Relaxed structures from a DFT study of Al(CH3)3 adsorbed on Al-terminated Al3Ti(110) precovered with 3.6 CH3CH(CH3)O per nm²

They can include metastable forms and reference structures, such as a clean host or a free molecule. Learned potentials proposed many of the starting structures, and made any amorphous part.

A slab (Al67C18H44O5Ti18), relaxed in rev-vdW-DF2 with the first 48 atoms held:
152
Lattice="10.842 0 0 -2.7105 12.9145 0 0 0 27.5" pbc="T T F"
Al 1.355 2.152 6
Al 4.066 2.152 6
Al 6.776 2.152 6
Al 9.487 2.152 6
Al -1.355 6.457 6
Al 1.355 6.457 6
Al 4.066 6.457 6
Al 6.776 6.457 6
Al -1.355 10.762 6
Al 1.355 10.762 6
Al 4.066 10.762 6
Al 6.776 10.762 6
Al 0 0 7.355
Ti 2.711 0 7.355
Al 5.421 0 7.355
Ti 8.132 0 7.355
Ti 0 4.305 7.355
Al 2.71 4.305 7.355
Ti 5.421 4.305 7.355
Al 8.132 4.305 7.355
Al 0 8.61 7.355
Ti 2.711 8.61 7.355
Al 5.421 8.61 7.355
Ti 8.131 8.61 7.355
Al 1.355 2.152 8.71
Al 4.066 2.152 8.71
Al 6.776 2.152 8.71
Al 9.487 2.152 8.71
Al -1.355 6.457 8.71
Al 1.355 6.457 8.71
Al 4.066 6.457 8.71
Al 6.776 6.457 8.71
Al -1.355 10.762 8.71
Al 1.355 10.762 8.71
Al 4.066 10.762 8.71
Al 6.776 10.762 8.71
Ti 0 0 10.066
Al 2.711 0 10.066
Ti 5.421 0 10.066
Al 8.132 0 10.066
Al 0 4.305 10.066
Ti 2.71 4.305 10.066
Al 5.421 4.305 10.066
Ti 8.132 4.305 10.066
Ti 0 8.61 10.066
Al 2.711 8.61 10.066
Ti 5.421 8.61 10.066
Al 8.131 8.61 10.066
Al 6.791 2.149 11.403
Al 1.344 2.163 11.417
Al 4.072 2.157 11.414
Al 9.47 2.153 11.415
Al -1.354 6.473 11.416
Al 1.354 6.476 11.421
Al 4.073 6.459 11.419
Al 6.769 6.455 11.416
Al 4.065 10.744 11.409
Al 6.778 10.745 11.416
Al -1.347 10.77 11.425
Al 1.346 10.77 11.42
Ti 2.707 0.039 12.733
Ti 0.004 4.312 12.729
Ti 5.413 4.285 12.708
Ti 2.712 8.615 12.749
Ti 5.42 12.882 12.7
Al 0.002 8.643 12.824
Al 5.422 8.585 12.821
Ti 8.133 8.603 12.756
Al 8.127 4.312 12.922
Al 5.428 0.006 13.028
Al 10.83 0.018 13.037
Al 2.711 4.322 13
Al 1.357 2.193 14.076
Al 4.046 2.17 14.069
Al 6.706 2.215 14.066
Al 9.543 2.228 14.09
Al -1.351 6.484 14.121
Al 1.362 6.49 14.118
Al 4.008 6.532 14.093
Al 6.833 6.537 14.091
Al -1.42 10.687 14.094
Al 1.427 10.686 14.084
Al 4.071 10.728 14.11
Al 6.778 10.729 14.125
O 8.108 1.999 15.346
O 0.016 10.987 15.338
O 5.425 6.295 15.368
O 0.007 6.641 15.467
O 5.415 10.59 15.486
H 2.479 0.031 15.99
H 5.492 4.304 15.967
H 0.079 8.638 16.046
H 7.638 0.118 16.104
H 5.369 8.601 16.098
H 10.074 0.374 16.286
C 5.446 5.3 16.449
C -0.009 11.96 16.441
H 2.143 12.248 16.385
C 8.028 1.081 16.483
C 0.023 7.647 16.534
H 3.284 5.22 16.623
C 5.386 9.602 16.567
H 7.602 5.357 16.696
H 8.709 7.697 16.676
H 3.232 9.691 16.747
H 2.167 7.527 16.781
H 7.537 9.624 16.79
H -2.082 11.533 16.876
C 9.425 0.858 17.034
H 6.082 1.845 17.063
C 1.348 12.008 17.112
H 9.871 1.841 17.282
C 4.168 5.406 17.254
C 6.688 5.519 17.289
C -1.262 7.542 17.33
C 1.256 7.43 17.389
C 6.637 9.748 17.409
C 4.124 9.807 17.381
C -1.116 11.571 17.398
C 7.072 1.659 17.512
H 2.157 2.143 17.575
H 1.579 11.044 17.589
H 4.075 6.402 17.714
H 6.708 6.541 17.697
H 1.237 6.428 17.846
H -1.343 6.554 17.806
H -0.919 10.582 17.84
H 4.114 10.814 17.828
H 9.388 0.226 17.933
H 7.462 2.608 17.908
H -0.603 4.323 17.885
H 6.668 10.739 17.889
H 1.351 12.792 17.884
H 4.173 4.649 18.054
H 6.703 4.81 18.131
H -1.287 8.31 18.119
H 1.299 8.183 18.193
H 6.658 8.981 18.199
H 4.067 9.065 18.193
H -1.193 12.309 18.21
H 6.94 0.954 18.348
C 2.123 2.221 18.677
H 2.694 3.13 18.933
C -0.677 4.065 18.955
H 2.668 1.361 19.094
H 9.098 4.04 19.226
Al 0.281 2.393 19.347
H -0.221 4.905 19.508
H 10.684 0.016 20.302
C 10.367 1.04 20.561
H 9.266 1.058 20.586
H -0.131 1.217 21.595

A slab (Al67C18H44O5Ti18), relaxed in rev-vdW-DF2 with the first 48 atoms held:
152
Lattice="10.842 0 0 -2.7105 12.9145 0 0 0 27.5" pbc="T T F"
Al 1.355 2.152 6
Al 4.066 2.152 6
Al 6.776 2.152 6
Al 9.487 2.152 6
Al -1.355 6.457 6
Al 1.355 6.457 6
Al 4.066 6.457 6
Al 6.776 6.457 6
Al -1.355 10.762 6
Al 1.355 10.762 6
Al 4.066 10.762 6
Al 6.776 10.762 6
Al 0 0 7.355
Ti 2.711 0 7.355
Al 5.421 0 7.355
Ti 8.132 0 7.355
Ti 0 4.305 7.355
Al 2.71 4.305 7.355
Ti 5.421 4.305 7.355
Al 8.132 4.305 7.355
Al 0 8.61 7.355
Ti 2.711 8.61 7.355
Al 5.421 8.61 7.355
Ti 8.131 8.61 7.355
Al 1.355 2.152 8.71
Al 4.066 2.152 8.71
Al 6.776 2.152 8.71
Al 9.487 2.152 8.71
Al -1.355 6.457 8.71
Al 1.355 6.457 8.71
Al 4.066 6.457 8.71
Al 6.776 6.457 8.71
Al -1.355 10.762 8.71
Al 1.355 10.762 8.71
Al 4.066 10.762 8.71
Al 6.776 10.762 8.71
Ti 0 0 10.066
Al 2.711 0 10.066
Ti 5.421 0 10.066
Al 8.132 0 10.066
Al 0 4.305 10.066
Ti 2.71 4.305 10.066
Al 5.421 4.305 10.066
Ti 8.132 4.305 10.066
Ti 0 8.61 10.066
Al 2.711 8.61 10.066
Ti 5.421 8.61 10.066
Al 8.131 8.61 10.066
Al 4.079 2.138 11.399
Al 6.766 2.142 11.407
Al 1.361 2.152 11.407
Al 9.481 2.153 11.409
Al 1.351 6.436 11.421
Al 4.064 6.436 11.408
Al 6.793 6.452 11.4
Al 9.475 6.452 11.429
Al -1.359 10.787 11.422
Al 1.364 10.763 11.422
Al 4.059 10.766 11.428
Al 6.782 10.79 11.422
Ti 5.418 4.298 12.696
Ti 2.711 8.584 12.713
Ti 8.133 8.638 12.74
Al 0 0.034 12.846
Ti 2.71 0.035 12.761
Ti 8.136 0.03 12.766
Ti 0 4.265 12.776
Al 2.714 12.909 12.826
Al 2.718 4.284 12.861
Al 8.12 4.29 12.883
Al 0.011 8.622 13.077
Al 5.41 8.639 13.072
Al 6.682 6.383 14.018
Al 1.348 2.137 14.072
Al 6.778 2.147 14.118
Al 9.482 2.14 14.073
Al 4.05 2.165 14.098
Al -1.268 6.379 14.082
Al 1.363 6.413 14.133
Al 4.071 6.428 14.103
Al -1.346 10.823 14.126
Al 6.782 10.814 14.131
Al 1.302 10.871 14.09
Al 4.129 10.868 14.105
O 8.092 6.718 15.23
O 2.711 10.63 15.374
O 5.395 2.045 15.458
O 2.746 6.25 15.479
O 8.147 10.987 15.489
H 2.579 8.623 15.923
H 5.087 0.102 16.136
H 10.642 0.06 16.068
H 2.672 4.287 16.163
C 2.666 9.603 16.425
H 7.45 0.727 16.585
C 5.313 1.094 16.571
H 4.941 5.122 16.63
C 2.78 5.305 16.591
H 4.826 9.451 16.58
C 8.097 11.992 16.555
H -0.59 12.211 16.612
C 7.935 6.814 16.673
H 0.522 9.783 16.677
H 7.303 4.734 16.796
H 6.917 7.216 16.838
H 8.834 8.774 16.751
H 3.235 1.606 16.945
H 5.986 11.67 16.882
H 0.657 5.491 16.964
H -0.861 7.431 17.032
H 9.036 5 17.116
C 8.957 7.79 17.227
C 3.953 9.643 17.225
C 6.654 1.047 17.277
C 4.12 5.421 17.301
C 8.026 5.415 17.272
C 1.44 9.845 17.283
C -1.426 12.016 17.301
C 4.186 1.523 17.495
C 1.609 5.598 17.509
C 6.923 11.664 17.458
H 4.288 6.459 17.631
H 6.911 2.041 17.675
H 9.5 2.083 17.721
H 4.08 10.623 17.712
H 1.482 10.841 17.753
H -1.251 11.057 17.815
H 0.142 3.035 17.921
H 1.677 6.623 17.906
H 7.053 10.667 17.91
H 4.417 2.496 17.954
H 3.929 8.869 18.008
H 6.621 0.337 18.119
H 1.374 9.085 18.078
H -1.44 12.819 18.054
H 4.141 4.767 18.186
H 4.051 0.782 18.299
H 8.832 7.9 18.316
H 6.835 12.41 18.262
H 1.6 4.896 18.356
H 7.797 5.47 18.351
C 10.166 2.544 18.47
H -0.227 1.712 19.042
H -0.37 5.986 19.641
H 6.607 3.563 19.739
Al 9.188 3.729 19.699
H 7.3 2.083 20.403
C 7.42 3.177 20.378
C -0.818 5.358 20.427
H 9.313 5.981 20.992
H 0.001 5.098 21.119
H 7.231 3.563 21.393

A slab (Al67C18H44O5Ti18), relaxed in rev-vdW-DF2 with the first 48 atoms held:
152
Lattice="10.842 0 0 -2.7105 12.9145 0 0 0 27.5" pbc="T T F"
Al 1.355 2.152 6
Al 4.066 2.152 6
Al 6.776 2.152 6
Al 9.487 2.152 6
Al -1.355 6.457 6
Al 1.355 6.457 6
Al 4.066 6.457 6
Al 6.776 6.457 6
Al -1.355 10.762 6
Al 1.355 10.762 6
Al 4.066 10.762 6
Al 6.776 10.762 6
Al 0 0 7.355
Ti 2.711 0 7.355
Al 5.421 0 7.355
Ti 8.132 0 7.355
Ti 0 4.305 7.355
Al 2.71 4.305 7.355
Ti 5.421 4.305 7.355
Al 8.132 4.305 7.355
Al 0 8.61 7.355
Ti 2.711 8.61 7.355
Al 5.421 8.61 7.355
Ti 8.131 8.61 7.355
Al 1.355 2.152 8.71
Al 4.066 2.152 8.71
Al 6.776 2.152 8.71
Al 9.487 2.152 8.71
Al -1.355 6.457 8.71
Al 1.355 6.457 8.71
Al 4.066 6.457 8.71
Al 6.776 6.457 8.71
Al -1.355 10.762 8.71
Al 1.355 10.762 8.71
Al 4.066 10.762 8.71
Al 6.776 10.762 8.71
Ti 0 0 10.066
Al 2.711 0 10.066
Ti 5.421 0 10.066
Al 8.132 0 10.066
Al 0 4.305 10.066
Ti 2.71 4.305 10.066
Al 5.421 4.305 10.066
Ti 8.132 4.305 10.066
Ti 0 8.61 10.066
Al 2.711 8.61 10.066
Ti 5.421 8.61 10.066
Al 8.131 8.61 10.066
Al 1.343 2.134 11.407
Al 4.069 2.137 11.403
Al 6.768 2.136 11.414
Al 9.486 2.142 11.431
Al -1.353 6.476 11.437
Al 1.352 6.469 11.41
Al 4.087 6.466 11.41
Al 6.772 6.466 11.441
Al -1.351 10.764 11.357
Al 1.36 10.768 11.395
Al 4.051 10.768 11.373
Al 6.773 10.769 11.449
Ti 0.002 4.29 12.718
Ti 5.418 4.277 12.705
Ti 2.72 8.623 12.694
Ti -0.007 12.902 12.732
Ti 5.401 12.906 12.72
Ti 8.135 8.667 12.836
Al 2.704 12.905 12.794
Al 0.026 8.638 12.882
Al 8.113 12.895 12.855
Al 5.412 8.67 12.956
Al 2.7 4.325 13.079
Al 8.141 4.331 13.094
Al 3.997 6.549 14.046
Al -1.32 10.801 13.965
Al 1.385 2.107 14.092
Al 4.038 2.095 14.085
Al 6.801 2.085 14.118
Al -1.343 6.531 14.134
Al 6.834 6.527 14.103
Al 1.397 6.555 14.08
Al 4.046 10.826 14.059
Al 1.327 10.866 14.071
Al 9.467 2.075 14.169
Al 6.745 10.887 14.257
O 5.378 6.128 15.271
O 5.399 1.979 15.428
O 2.684 10.804 15.429
O 0.07 2.031 15.467
O 0.085 6.521 15.45
Al 8.138 8.892 15.655
H 4.794 4.214 15.808
H 7.235 4.374 16.131
H 6.831 12.472 16.13
H 4.257 8.754 16.203
C 6.783 11.379 16.244
H 4.741 0.202 16.259
C 5.211 5.097 16.319
H 1.783 9.142 16.257
H 7.212 0.182 16.361
H 9.386 4.58 16.444
H -0.212 9.081 16.419
H 2.139 0.727 16.517
H 0.992 4.991 16.506
C 5.266 1.111 16.601
C 2.477 9.934 16.592
H -0.907 10.701 16.558
C 0.287 5.822 16.715
C -1.129 9.627 16.681
H 5.828 11.141 16.727
H 3.277 5.882 16.848
C 0.367 1.938 16.896
C 6.556 4.752 16.911
H 7.59 11.074 16.925
H 6.071 7.737 16.961
C 3.775 9.296 17.031
H -2.011 12.719 16.997
C 6.645 0.752 17.111
H 0.921 2.866 17.144
C 1.255 0.733 17.171
H 3.549 2.292 17.229
C -1.035 5.272 17.188
C 7.012 8.247 17.183
H 7.201 1.671 17.349
C 4.213 5.59 17.346
H 9.102 6.103 17.338
H 1.782 7.269 17.343
H 9.218 2.649 17.404
H 7 5.629 17.394
H 4.473 10.051 17.417
H 0.981 11.313 17.374
H 9.457 0.896 17.63
C 4.441 1.821 17.665
C 9.934 1.881 17.718
H 6.443 3.965 17.67
C 0.893 6.766 17.742
C 1.843 10.729 17.723
H 7.633 7.582 17.808
H 3.582 8.582 17.847
H 6.79 9.127 17.809
H -1.328 9.479 17.76
H 4.602 6.45 17.909
H 6.581 0.151 18.031
H 0.163 7.532 18.04
H -0.921 4.744 18.146
H 3.979 4.782 18.057
H 1.592 0.747 18.219
H 5.033 2.597 18.17
H 2.58 11.408 18.174
H 4.111 1.098 18.426
H 1.485 10.041 18.503
H 1.194 6.198 18.637
H 10.172 2.048 18.781

A slab (Al67C18H44O5Ti18), relaxed in rev-vdW-DF2 with the first 48 atoms held:
152
Lattice="10.842 0 0 -2.7105 12.9145 0 0 0 27.5" pbc="T T F"
Al 1.355 2.152 6
Al 4.066 2.152 6
Al 6.776 2.152 6
Al 9.487 2.152 6
Al -1.355 6.457 6
Al 1.355 6.457 6
Al 4.066 6.457 6
Al 6.776 6.457 6
Al -1.355 10.762 6
Al 1.355 10.762 6
Al 4.066 10.762 6
Al 6.776 10.762 6
Al 0 0 7.355
Ti 2.711 0 7.355
Al 5.421 0 7.355
Ti 8.132 0 7.355
Ti 0 4.305 7.355
Al 2.71 4.305 7.355
Ti 5.421 4.305 7.355
Al 8.132 4.305 7.355
Al 0 8.61 7.355
Ti 2.711 8.61 7.355
Al 5.421 8.61 7.355
Ti 8.131 8.61 7.355
Al 1.355 2.152 8.71
Al 4.066 2.152 8.71
Al 6.776 2.152 8.71
Al 9.487 2.152 8.71
Al -1.355 6.457 8.71
Al 1.355 6.457 8.71
Al 4.066 6.457 8.71
Al 6.776 6.457 8.71
Al -1.355 10.762 8.71
Al 1.355 10.762 8.71
Al 4.066 10.762 8.71
Al 6.776 10.762 8.71
Ti 0 0 10.066
Al 2.711 0 10.066
Ti 5.421 0 10.066
Al 8.132 0 10.066
Al 0 4.305 10.066
Ti 2.71 4.305 10.066
Al 5.421 4.305 10.066
Ti 8.132 4.305 10.066
Ti 0 8.61 10.066
Al 2.711 8.61 10.066
Ti 5.421 8.61 10.066
Al 8.131 8.61 10.066
Al 4.079 2.138 11.399
Al 6.766 2.142 11.407
Al 1.361 2.152 11.407
Al 9.48 2.153 11.409
Al 1.35 6.436 11.421
Al 4.063 6.437 11.408
Al 6.793 6.452 11.4
Al 9.475 6.453 11.429
Al -1.36 10.788 11.422
Al 1.364 10.764 11.422
Al 4.058 10.767 11.428
Al 6.781 10.79 11.423
Ti 5.417 4.299 12.696
Ti 2.71 8.585 12.713
Ti 8.132 8.639 12.74
Al -0.001 0.035 12.845
Ti 2.709 0.036 12.761
Ti 8.135 0.031 12.766
Ti -0.001 4.266 12.776
Al 2.713 12.91 12.826
Al 2.717 4.286 12.862
Al 8.119 4.291 12.883
Al 0.01 8.623 13.077
Al 5.409 8.639 13.072
Al 6.681 6.384 14.018
Al 1.347 2.139 14.072
Al 6.777 2.148 14.117
Al 9.482 2.141 14.073
Al 4.048 2.166 14.098
Al -1.27 6.38 14.083
Al 1.362 6.415 14.133
Al 4.07 6.429 14.103
Al -1.347 10.824 14.126
Al 6.78 10.815 14.131
Al 1.3 10.872 14.09
Al 4.128 10.869 14.105
O 8.091 6.716 15.232
O 2.709 10.633 15.374
O 5.394 2.051 15.457
O 2.744 6.254 15.479
O 8.146 10.99 15.489
H 2.582 8.627 15.928
H 5.087 0.11 16.145
H 10.641 0.064 16.066
H 2.673 4.293 16.169
C 2.665 9.609 16.428
H 7.45 0.743 16.591
C 5.312 1.105 16.574
H 4.938 5.138 16.642
C 2.777 5.313 16.595
H 4.825 9.464 16.589
C 8.097 11.996 16.554
H -0.59 12.217 16.606
C 7.932 6.809 16.676
H 0.519 9.781 16.674
H 7.299 4.729 16.794
H 6.913 7.21 16.84
H 8.829 8.77 16.759
H 3.233 1.617 16.946
H 5.987 11.677 16.887
H 0.652 5.496 16.959
H -0.866 7.427 17.038
H 9.033 4.994 17.115
C 8.952 7.785 17.233
C 3.949 9.656 17.231
C 6.653 1.063 17.281
C 4.113 5.436 17.308
C 8.022 5.409 17.272
C 1.435 9.848 17.282
C -1.424 12.022 17.298
C 4.184 1.537 17.496
C 1.601 5.604 17.508
C 6.925 11.669 17.459
H 4.277 6.475 17.636
H 6.908 2.06 17.675
H 4.072 10.637 17.714
H 1.473 10.845 17.75
H 9.507 2.029 17.766
H -1.248 11.063 17.812
H 0.103 3.064 17.861
H 1.667 6.63 17.906
H 7.055 10.671 17.91
H 4.415 2.513 17.95
H 3.926 8.884 18.016
H -1.437 12.826 18.05
H 6.622 0.357 18.126
H 1.371 9.09 18.079
H 4.134 4.785 18.196
H 4.05 0.8 18.304
H 8.827 7.893 18.322
H 6.842 12.413 18.266
H 1.59 4.902 18.355
H 7.793 5.461 18.351
C 10.181 2.55 18.465
H -0.138 1.765 19.041
H -0.377 5.994 19.637
Al 9.201 3.726 19.701
H 6.62 3.588 19.803
H 7.31 2.069 20.379
C 7.445 3.161 20.4
C -0.814 5.361 20.424
H 9.317 5.976 20.997
H 0.013 5.107 21.11
H 7.29 3.503 21.435

A slab (Al67C18H44O5Ti18), relaxed in rev-vdW-DF2 with the first 48 atoms held:
152
Lattice="10.842 0 0 -2.7105 12.9145 0 0 0 27.5" pbc="T T F"
Al 1.355 2.152 6
Al 4.066 2.152 6
Al 6.776 2.152 6
Al 9.487 2.152 6
Al -1.355 6.457 6
Al 1.355 6.457 6
Al 4.066 6.457 6
Al 6.776 6.457 6
Al -1.355 10.762 6
Al 1.355 10.762 6
Al 4.066 10.762 6
Al 6.776 10.762 6
Al 0 0 7.355
Ti 2.711 0 7.355
Al 5.421 0 7.355
Ti 8.132 0 7.355
Ti 0 4.305 7.355
Al 2.71 4.305 7.355
Ti 5.421 4.305 7.355
Al 8.132 4.305 7.355
Al 0 8.61 7.355
Ti 2.711 8.61 7.355
Al 5.421 8.61 7.355
Ti 8.131 8.61 7.355
Al 1.355 2.152 8.71
Al 4.066 2.152 8.71
Al 6.776 2.152 8.71
Al 9.487 2.152 8.71
Al -1.355 6.457 8.71
Al 1.355 6.457 8.71
Al 4.066 6.457 8.71
Al 6.776 6.457 8.71
Al -1.355 10.762 8.71
Al 1.355 10.762 8.71
Al 4.066 10.762 8.71
Al 6.776 10.762 8.71
Ti 0 0 10.066
Al 2.711 0 10.066
Ti 5.421 0 10.066
Al 8.132 0 10.066
Al 0 4.305 10.066
Ti 2.71 4.305 10.066
Al 5.421 4.305 10.066
Ti 8.132 4.305 10.066
Ti 0 8.61 10.066
Al 2.711 8.61 10.066
Ti 5.421 8.61 10.066
Al 8.131 8.61 10.066
Al 1.344 2.135 11.405
Al 4.069 2.138 11.407
Al 6.766 2.138 11.415
Al 9.486 2.142 11.43
Al -1.355 6.475 11.436
Al 1.352 6.466 11.399
Al 4.087 6.466 11.398
Al 6.772 6.466 11.445
Al -1.351 10.764 11.357
Al 1.361 10.768 11.395
Al 4.051 10.768 11.374
Al 6.774 10.769 11.454
Ti -0.001 4.288 12.712
Ti 5.415 4.285 12.736
Ti 2.716 8.619 12.692
Ti -0.004 12.903 12.733
Ti 5.403 12.907 12.724
Ti 8.138 8.667 12.834
Al 2.706 12.904 12.798
Al 0.024 8.634 12.88
Al 8.114 12.897 12.856
Al 2.692 4.313 13.04
Al 5.413 8.669 12.956
Al 8.144 4.33 13.107
Al 3.986 6.53 14.016
Al -1.319 10.806 13.958
Al 1.394 2.104 14.085
Al 4.052 2.088 14.1
Al 6.796 2.097 14.119
Al -1.352 6.525 14.132
Al 1.383 6.545 14.06
Al 6.821 6.522 14.113
Al 4.049 10.822 14.058
Al 1.323 10.859 14.067
Al 9.472 2.078 14.171
Al 6.748 10.888 14.273
O 5.34 6.053 15.243
O 0.077 6.505 15.444
O 2.677 10.768 15.421
O 0.089 2.037 15.464
O 5.41 1.959 15.456
Al 8.201 8.884 15.643
H 4.166 8.655 16.13
H 4.831 0.124 16.223
H 7.313 0.182 16.209
H 3.931 3.883 16.182
H 6.839 12.463 16.172
H 1.743 9.132 16.265
C 6.816 11.366 16.262
H 0.866 4.875 16.444
H 3.027 5.399 16.373
H -0.147 9.033 16.382
H 2.153 0.7 16.49
H 6.458 3.882 16.489
C 5.349 1.026 16.59
H 9.241 4.741 16.55
C 5.162 5.602 16.635
C 2.468 9.901 16.586
H -0.853 10.634 16.643
C 0.281 5.782 16.694
C -1.06 9.553 16.697
C 3.876 4.816 16.756
H 5.883 11.097 16.774
C 0.411 1.947 16.888
H 7.285 5.415 16.882
H 5.98 8.092 16.883
H 7.65 11.065 16.91
C 6.759 0.679 17.017
C 3.754 9.218 16.981
H -2.004 12.722 17
H 0.988 2.864 17.12
C 6.384 4.82 17.057
C 7.019 8.295 17.145
C 1.28 0.728 17.158
H 5.085 6.515 17.245
H 1.98 7.037 17.203
H 7.292 1.599 17.298
C -1.058 5.38 17.262
H 4.502 9.945 17.321
H 3.601 2.034 17.415
H 9.287 2.707 17.418
H 1.034 11.318 17.413
H 9.187 6.281 17.47
H 9.491 0.949 17.655
C 4.574 1.647 17.741
C 9.99 1.924 17.73
C 1.061 6.654 17.665
H 7.426 7.409 17.659
C 1.887 10.708 17.736
H 3.684 4.577 17.814
H 3.572 8.519 17.813
H -1.244 9.324 17.765
H 6.753 0.014 17.894
H 7.026 9.113 17.884
H 0.45 7.509 17.989
H 6.333 4.587 18.133
H 1.634 0.744 18.201
H 5.143 2.47 18.195
H -0.932 4.83 18.206
H 2.655 11.363 18.173
H 4.394 0.883 18.513
H 1.529 10.025 18.522
H 1.344 6.066 18.553
H 10.246 2.093 18.788
